We ran r2SCAN on Mn substituting for Al at the coincidence interface of RhAl(110) with O-terminated α-quartz SiO2(0001) (substituting for Al 3.3 Å from the interface plane, one solute atom per 1.25 nm², matched at 10:6 surface cells, rotated by 0°, SiO2 strained by 0.9% and -1.1%) (remark: not checked against measurements; an idealized interface, with no sites tried inside the SiO2; the partner has distorted) and found that its segregation energy from a substitutional site in bulk RhAl (negative if bound) is 0.49 eV.

When zinc atom replacing aluminum at the Σ3 [1-10](111) symmetric tilt grain boundary in RhAl of CsCl type (one solute per 0.61 nm² of boundary area) is calculated with PBEsol (remark: not checked against measurements), the segregation energy from a substitutional site in bulk RhAl (negative if bound) (most stable site) is -0.14 eV.